Calculated properties

LiAg (I41/amd, No. 141), r2SCAN-relaxed structure by PBEsol (remark: the lattice has imaginary phonons at 295 K in one or more functionals) → a-axis ρ₀λ figure of merit in the constant-mean-free-path approximation 10.7 ×10⁻¹⁶ Ω m², ρλ along the c axis at constant λ 11.0 ×10⁻¹⁶ Ω m², ρλ (constant λ, from direction-averaged σ) 10.8 ×10⁻¹⁶ Ω m²
NaHg2 (P6/mmm), r2SCAN structure by HSE06 (remark: the lattice has imaginary phonons at 295 K in one or more functionals) → a-axis ρ₀λ figure of merit in the constant-mean-free-path approximation 15.0 ×10⁻¹⁶ Ω m², ρλ along the c axis at constant λ 10.2 ×10⁻¹⁶ Ω m², ρλ (constant λ, from direction-averaged σ) 13.0 ×10⁻¹⁶ Ω m²
ZrTi2Ga4 (I4/mmm), r2SCAN structure by r2SCAN+SOC → a-axis ρ₀λ figure of merit in the constant-mean-free-path approximation 18.3 ×10⁻¹⁶ Ω m², ρλ along the c axis at constant λ 8.77 ×10⁻¹⁶ Ω m², ρλ (constant λ, from direction-averaged σ) 13.4 ×10⁻¹⁶ Ω m²
anti-post-perovskite V3PN by RPBE (remark: not checked against measurements; the phonons aren't converged) → a-axis ρ₀λ figure of merit in the constant-mean-free-path approximation 8.95 ×10⁻¹⁶ Ω m², ρλ along the b axis at constant λ 17.6 ×10⁻¹⁶ Ω m², ρλ along the c axis at constant λ 8.65 ×10⁻¹⁶ Ω m², ρλ averaged over directions at constant λ 10.6 ×10⁻¹⁶ Ω m²
Pt5CdP (P4/mmm, No. 123), r2SCAN-relaxed structure by HSE06 → a-axis ρ₀λ figure of merit in the constant-mean-free-path approximation 16.3 ×10⁻¹⁶ Ω m², ρλ along the c axis at constant λ 17.1 ×10⁻¹⁶ Ω m², ρλ (constant λ, from direction-averaged σ) 16.5 ×10⁻¹⁶ Ω m²
Chevrel phase LuMo6S8, r2SCAN-relaxed structure by r2SCAN+SOC → a-axis ρ₀λ figure of merit in the constant-mean-free-path approximation 111 ×10⁻¹⁶ Ω m², ρλ along the c axis at constant λ 22.4 ×10⁻¹⁶ Ω m², ρλ (constant λ, from direction-averaged σ) 47.9 ×10⁻¹⁶ Ω m²
Ru2Al3 (I4/mmm) by LAK (remark: not checked against measurements) → a-axis ρ₀λ figure of merit in the constant-mean-free-path approximation 13.9 ×10⁻¹⁶ Ω m², ρλ along the c axis at constant λ 31.8 ×10⁻¹⁶ Ω m², ρλ averaged over directions at constant λ 17.1 ×10⁻¹⁶ Ω m²
Hf2Ni2Sn (P42/mnm, No. 136), r2SCAN-relaxed structure by r2SCAN → a-axis ρ₀λ figure of merit in the constant-mean-free-path approximation 34.6 ×10⁻¹⁶ Ω m², ρλ along the c axis at constant λ 19.4 ×10⁻¹⁶ Ω m², ρλ (constant λ, from direction-averaged σ) 27.4 ×10⁻¹⁶ Ω m²
Li2PtIn (F-43m, No. 216), r2SCAN-relaxed structure by HSE06 → product of bulk resistivity and electron mean free path, ρ₀λ, for constant mean free path 9.33 ×10⁻¹⁶ Ω m²
CaRh2Ge2 (I4/mmm) by RPBE (remark: not checked against measurements) → a-axis ρ₀λ figure of merit in the constant-mean-free-path approximation 21.5 ×10⁻¹⁶ Ω m², ρλ along the c axis at constant λ 14.7 ×10⁻¹⁶ Ω m², ρλ averaged over directions at constant λ 18.6 ×10⁻¹⁶ Ω m²
Ti2Cd (I4/mmm, No. 139), r2SCAN-relaxed structure by r2SCAN → a-axis ρ₀λ figure of merit in the constant-mean-free-path approximation 16.4 ×10⁻¹⁶ Ω m², ρλ along the c axis at constant λ 30.4 ×10⁻¹⁶ Ω m², ρλ (constant λ, from direction-averaged σ) 19.4 ×10⁻¹⁶ Ω m²
SrPb3 (Pm-3m), r2SCAN structure by PBEsol (remark: the lattice has imaginary phonons at 295 K in one or more functionals) → product of bulk resistivity and electron mean free path, ρ₀λ, for constant mean free path 24.0 ×10⁻¹⁶ Ω m²
Nb2Te3 (C2/m, No. 12), r2SCAN-optimized geometry with lattice parameters b < c < a by r2SCAN (remark: without dispersion, so weakly bound layers or chains may lie too far apart) → ρλ (constant λ, from direction-averaged σ) 50.3 ×10⁻¹⁶ Ω m²
Y2CdGe2 (P4/mbm, No. 127), r2SCAN-relaxed structure by HSE06 → a-axis ρ₀λ figure of merit in the constant-mean-free-path approximation 40.1 ×10⁻¹⁶ Ω m², ρλ along the c axis at constant λ 21.3 ×10⁻¹⁶ Ω m², ρλ (constant λ, from direction-averaged σ) 31.0 ×10⁻¹⁶ Ω m²
SrRu2P2 (I4/mmm, No. 139), r2SCAN-relaxed structure by r2SCAN → a-axis ρ₀λ figure of merit in the constant-mean-free-path approximation 19.0 ×10⁻¹⁶ Ω m², ρλ along the c axis at constant λ 23.9 ×10⁻¹⁶ Ω m², ρλ (constant λ, from direction-averaged σ) 20.4 ×10⁻¹⁶ Ω m²
CuAl2-type Mo2B, r2SCAN-relaxed structure by LAK (remark: the lattice has imaginary phonons at 295 K in one or more functionals) → a-axis ρ₀λ figure of merit in the constant-mean-free-path approximation 8.77 ×10⁻¹⁶ Ω m², ρλ along the c axis at constant λ 7.10 ×10⁻¹⁶ Ω m², ρλ (constant λ, from direction-averaged σ) 8.13 ×10⁻¹⁶ Ω m²